DFT results

compound & space group & system & method & remark & lattice thermal conductivity κ$_{L}$ at 300 K in the mass-only approximation for defect scattering [W/m·K] & κ$_{lat}$ at 300 K with the defect modeled as a pure force-constant perturbation [W/m·K] \\
\hline
3C-SiC & F$\bar{4}$3m & Ni atom occupying a C lattice site (Ni$_{\mathrm{C}}$), electrically neutral, 1x10^20 defects/cc & PBEsol (partly with r2SCAN force constants) + T-matrix and Boltzmann transport & the same calculation in r2SCAN missed its lab check; may not be converged in the phonon mesh; from a small supercell, whose images affect the defect strongly; the force constants are rough & 250 & 123 \\